DFT results

- NaThMnH6 (F-43m, No. 216): r2SCAN ρ 6.18 g/cm³, decomposition energy (negative if stable) -66 meV atom⁻¹, cohesion energy 3.14 eV per atom
- NBrCl2 (Pmm2, No. 25): r2SCAN+D4 ρ 1.99 g/cm³, decomposition energy (negative if stable) 39 meV atom⁻¹
- CaNbOF5 (I4mm, No. 107): r2SCAN ρ 2.73 g/cm³, cohesion energy 5.59 eV per atom
- LiCaCd (Cmcm, No. 63): r2SCAN ρ 3.52 g/cm³, decomposition energy (negative if stable) 1 meV atom⁻¹, cohesion energy 1.83 eV per atom, density of states at the Fermi level 0.54 per eV per atom
- Hg2SbF7 (C2, No. 5): r2SCAN+D4 ρ 6.02 g/cm³
- Hg2(OH)Cl (P21/m): r2SCAN+D4 ρ 7.64 g/cm³, decomposition energy (negative if stable) 38 meV atom⁻¹
- gallium (P-3m1, No. 164): r2SCAN+rVV10 ρ 6.59 g/cm³, cohesion energy 2.90 eV per atom, density of states at the Fermi level 0.361 per eV per atom [measured: Ga (orthorhombic, Cmce): density 5.9 g/cm³ (293 K); Ga (pseudotetragonal, Cmce): cohesive energy 64.9 kcal/mol (heat of sublimation)]
- KB5C (P4mm, No. 99): r2SCAN ρ 2.49 g/cm³, decomposition energy (negative if stable) -58 meV atom⁻¹, cohesion energy 5.83 eV per atom